Calculated properties

## oxygen vacancy (V_O) close to the interface between amorphous Al2O3 and amorphous InGa3Zn2O8, 5.0 Å deep in the a-InGa3Zn2O8 layer measured from interface 2, bonded to 2 Ga and 2 Zn
HSE06 results
remark: one site in one model; one charge is only metastable; the glass itself may hold the carrier; not converged with the cell's size; a lower structure may be missing; this method missed its lab check; includes rebonding
vertical level above valence band of amorphous InGa3Zn2O8 (charge +1 to +2): 1.45 eV
relaxation energy after the vertical transition (charge +1 to +2): 1.94 eV
mass-weighted displacement ΔQ between the charge states (+2/+1): 15.0 amu^½ Å